Q: What does r²SCAN+rVV10 give for tetragonal Cs2I5OPa [I4mm]?
A: The EFG Vzz (O) is -2.50 ×10²¹ V/m², the O-site field-gradient asymmetry parameter is 0.00, the O quadrupolar coupling constant CQ (absolute value) is 1.55 MHz and the O NQR frequency ν_NQR (highest line) is 0.464 MHz.

Task: estimate the r²SCAN result for K6Si2O7 [P21/c].
Answer: EFG Vzz (Si) 3.98 ×10²¹ V/m² and Si-site field-gradient asymmetry parameter 0.04

Q: What does r²SCAN+U+rVV10 give for monoclinic Cl6MnTc [C2]?
A: The EFG Vzz (Mn) is 0.98 ×10²¹ V/m², the Mn-site field-gradient asymmetry parameter is 0.43, the Mn quadrupolar coupling constant CQ (absolute value) is 7.79 MHz, the Mn NQR frequency ν_NQR (highest line) is 2.26 MHz, the EFG Vzz (Tc) is -0.62 ×10²¹ V/m² and the Tc-site field-gradient asymmetry parameter is 0.48.

Q: What does r²SCAN give for tetragonal Ga5RhY [P4/mmm]?
A: The EFG Vzz (Y) is -1.73 ×10²¹ V/m² and the Y-site field-gradient asymmetry parameter is 0.00.

Task: estimate the r²SCAN+rVV10 result for PtTeICl [P21/m].
Answer: EFG Vzz (Cl) -6.77 ×10²¹ V/m², Cl-site field-gradient asymmetry parameter 0.58, Cl quadrupolar coupling constant CQ (absolute value) 13.4 MHz and Cl NQR frequency ν_NQR (highest line) 7.05 MHz

Q: What does r²SCAN+U give for trigonal F6GaInNi [P312]?
A: The EFG Vzz (F) is -7.86 ×10²¹ V/m² and the F-site field-gradient asymmetry parameter is 0.84.

Task: estimate the r²SCAN result for trigonal CGa6Nb10 [P-31m].
Answer: EFG Vzz (Ga) -6.55 ×10²¹ V/m², Ga-site field-gradient asymmetry parameter 0.85, Ga quadrupolar coupling constant CQ (absolute value) 27.1 MHz, Ga NQR frequency ν_NQR (highest line) 15.1 MHz, EFG Vzz (C) -0.26 ×10²¹ V/m² and C-site field-gradient asymmetry parameter 0.00

Task: estimate the r²SCAN result for tetragonal As3Cu4PSr2 [P-4m2].
Answer: EFG Vzz (Sr) 1.12 ×10²¹ V/m², Sr-site field-gradient asymmetry parameter 0.05, Sr quadrupolar coupling constant CQ (absolute value) 8.24 MHz, Sr NQR frequency ν_NQR (highest line) 1.37 MHz, EFG Vzz (P) -8.14 ×10²¹ V/m² and P-site field-gradient asymmetry parameter 0.00

Q: What does r²SCAN+U give for CsCoHP3O10 [C2]?
A: The EFG Vzz (Cs) is 7.82 ×10²¹ V/m², the Cs-site field-gradient asymmetry parameter is 0.41, the Cs quadrupolar coupling constant CQ (absolute value) is 0.649 MHz, the Cs NQR frequency ν_NQR (highest line) is 0.137 MHz, the EFG Vzz (Co) is 19.7 ×10²¹ V/m² and the Co-site field-gradient asymmetry parameter is 0.61.

Task: estimate the r²SCAN result for orthorhombic Al3Cr2Fe3 [Immm].
Answer: EFG Vzz (Cr) 1.07 ×10²¹ V/m², Cr-site field-gradient asymmetry parameter 0.51, Cr quadrupolar coupling constant CQ (absolute value) 3.89 MHz and Cr NQR frequency ν_NQR (highest line) 2.03 MHz

Q: What does r²SCAN give for Fe2CoGaC [C2/m]?
A: The EFG Vzz (Fe) is -9.84 ×10²¹ V/m², the Fe-site field-gradient asymmetry parameter is 0.24, the EFG Vzz (Co) is -6.46 ×10²¹ V/m², the Co-site field-gradient asymmetry parameter is 0.58, the Co quadrupolar coupling constant CQ (absolute value) is 65.6 MHz and the Co NQR frequency ν_NQR (highest line) is 13.6 MHz.

Q: What does r²SCAN+rVV10 give for Tl2NbSCl5 [I4mm]?
A: The EFG Vzz (S) is -7.82 ×10²¹ V/m², the S-site field-gradient asymmetry parameter is 0.00, the S quadrupolar coupling constant CQ (absolute value) is 13.1 MHz and the S NQR frequency ν_NQR (highest line) is 6.56 MHz.

Q: What does r²SCAN give for tetragonal MoRu5Sc4 [P4/mmm]?
A: The EFG Vzz (Mo) is 0.00 ×10²¹ V/m².

Q: What does r²SCAN+U give for monoclinic BaO16Ti8 [C2/c]?
A: The EFG Vzz (Ba) is 6.07 ×10²¹ V/m², the Ba-site field-gradient asymmetry parameter is 0.47, the Ba quadrupolar coupling constant CQ (absolute value) is 34.7 MHz and the Ba NQR frequency ν_NQR (highest line) is 17.9 MHz.

Task: estimate the r²SCAN result for tetragonal CuNbSi2 [P4/nmm].
Answer: EFG Vzz (Nb) -2.68 ×10²¹ V/m², Nb-site field-gradient asymmetry parameter 0.00, Nb quadrupolar coupling constant CQ (absolute value) 20.7 MHz, Nb NQR frequency ν_NQR (highest line) 3.46 MHz, EFG Vzz (Cu) 1.78 ×10²¹ V/m² and Cu-site field-gradient asymmetry parameter 0.00

Q: What does r²SCAN give for orthorhombic P2W?
A: The EFG Vzz (W) is 15.1 ×10²¹ V/m² and the W-site field-gradient asymmetry parameter is 0.87.

Q: What does r²SCAN give for monoclinic Cu2HgS2SiTe2 [C2]?
A: The EFG Vzz (Cu) is -2.24 ×10²¹ V/m², the Cu-site field-gradient asymmetry parameter is 0.53, the Cu quadrupolar coupling constant CQ (absolute value) is 11.9 MHz, the Cu NQR frequency ν_NQR (highest line) is 6.24 MHz, the EFG Vzz (Si) is -0.53 ×10²¹ V/m² and the Si-site field-gradient asymmetry parameter is 0.29.

Q: What does r²SCAN give for tetragonal AlAu2BaZn [I-4m2]?
A: The EFG Vzz (Ba) is 2.65 ×10²¹ V/m², the Ba-site field-gradient asymmetry parameter is 0.00, the Ba quadrupolar coupling constant CQ (absolute value) is 15.1 MHz, the Ba NQR frequency ν_NQR (highest line) is 7.56 MHz, the EFG Vzz (Zn) is 2.65 ×10²¹ V/m² and the Zn-site field-gradient asymmetry parameter is 0.00.

Q: What does r²SCAN give for tetragonal Cu4GaZn4 [I4/mmm]?
A: The EFG Vzz (Cu) is -0.72 ×10²¹ V/m², the Cu-site field-gradient asymmetry parameter is 0.90, the Cu quadrupolar coupling constant CQ (absolute value) is 3.82 MHz, the Cu NQR frequency ν_NQR (highest line) is 2.16 MHz, the EFG Vzz (Zn) is -1.06 ×10²¹ V/m² and the Zn-site field-gradient asymmetry parameter is 0.84.

Q: What does r²SCAN+rVV10 give for trigonal Ac6CdGe2S14 [P3]?
A: The EFG Vzz (Cd) is 1.19 ×10²¹ V/m² and the Cd-site field-gradient asymmetry parameter is 0.00.

Q: What does r²SCAN give for TiCr3Pd12 [P4/mmm]?
A: The EFG Vzz (Ti) is -0.42 ×10²¹ V/m², the Ti-site field-gradient asymmetry parameter is 0.00, the Ti quadrupolar coupling constant CQ (absolute value) is 2.51 MHz and the Ti NQR frequency ν_NQR (highest line) is 0.537 MHz.

Task: estimate the r²SCAN result for trigonal Co2FeTi3 [P-3m1].
Answer: EFG Vzz (Fe) 0.06 ×10²¹ V/m² and Fe-site field-gradient asymmetry parameter 0.00

Task: estimate the r²SCAN+rVV10 result for monoclinic HO4STl [P21/c].
Answer: EFG Vzz (S) 5.30 ×10²¹ V/m², S-site field-gradient asymmetry parameter 0.49, S quadrupolar coupling constant CQ (absolute value) 8.90 MHz and S NQR frequency ν_NQR (highest line) 4.62 MHz

Q: What does r²SCAN+U give for La2CoMnO6 [R-3]?
A: The EFG Vzz (La) is 8.70 ×10²¹ V/m², the La-site field-gradient asymmetry parameter is 0.00, the La quadrupolar coupling constant CQ (absolute value) is 43.3 MHz, the La NQR frequency ν_NQR (highest line) is 9.28 MHz, the EFG Vzz (Co) is 10.3 ×10²¹ V/m² and the Co-site field-gradient asymmetry parameter is 0.00.

Q: What does r²SCAN give for RaSr3Pd2O4F4 [P4mm]?
A: The EFG Vzz (Ra) is -39.4 ×10²¹ V/m² and the Ra-site field-gradient asymmetry parameter is 0.00.

Q: What does r²SCAN+rVV10 give for PbSn2GeBr8 [P2/m]?
A: The EFG Vzz (Pb) is -6.50 ×10²¹ V/m², the Pb-site field-gradient asymmetry parameter is 0.50, the EFG Vzz (Sn) is -1.45 ×10²¹ V/m², the Sn-site field-gradient asymmetry parameter is 0.34, the EFG Vzz (Ge) is -0.75 ×10²¹ V/m² and the Ge-site field-gradient asymmetry parameter is 0.68.

Task: estimate the r²SCAN result for tetragonal Mn5Nb4Zr [P4/mmm].
Answer: EFG Vzz (Zr) -4.83 ×10²¹ V/m², Zr-site field-gradient asymmetry parameter 0.00, Zr quadrupolar coupling constant CQ (absolute value) 20.5 MHz and Zr NQR frequency ν_NQR (highest line) 6.16 MHz

Task: estimate the r²SCAN+rVV10 result for triclinic C30H22Cl4CuN8O4 [P-1].
Answer: EFG Vzz (Cu) -10.6 ×10²¹ V/m², Cu-site field-gradient asymmetry parameter 0.64, Cu quadrupolar coupling constant CQ (absolute value) 56.5 MHz and Cu NQR frequency ν_NQR (highest line) 30.1 MHz

Q: What does r²SCAN+U give for orthorhombic Cu3Mn4O12 [Immm]?
A: The EFG Vzz (Mn) is -4.13 ×10²¹ V/m², the Mn-site field-gradient asymmetry parameter is 0.03, the Mn quadrupolar coupling constant CQ (absolute value) is 33.0 MHz and the Mn NQR frequency ν_NQR (highest line) is 9.89 MHz.

Task: estimate the r²SCAN result for tetragonal AlB2Hf2Rh5 [P4/mbm].
Answer: EFG Vzz (Hf) -8.12 ×10²¹ V/m², Hf-site field-gradient asymmetry parameter 0.90, Hf quadrupolar coupling constant CQ (absolute value) 662 MHz, Hf NQR frequency ν_NQR (highest line) 130 MHz, EFG Vzz (Al) 0.51 ×10²¹ V/m² and Al-site field-gradient asymmetry parameter 0.00

Q: What does r²SCAN give for monoclinic BaCa2F8 [C2/m]?
A: The EFG Vzz (Ba) is 12.0 ×10²¹ V/m², the Ba-site field-gradient asymmetry parameter is 0.70, the Ba quadrupolar coupling constant CQ (absolute value) is 68.7 MHz, the Ba NQR frequency ν_NQR (highest line) is 37.1 MHz, the EFG Vzz (Ca) is 3.18 ×10²¹ V/m² and the Ca-site field-gradient asymmetry parameter is 0.35.

Q: What does r²SCAN give for tetragonal AsMg2Pt8 [P4/mmm]?
A: The EFG Vzz (Mg) is 0.01 ×10²¹ V/m², the EFG Vzz (As) is 3.62 ×10²¹ V/m², the As-site field-gradient asymmetry parameter is 0.00, the As quadrupolar coupling constant CQ (absolute value) is 27.2 MHz and the As NQR frequency ν_NQR (highest line) is 13.6 MHz.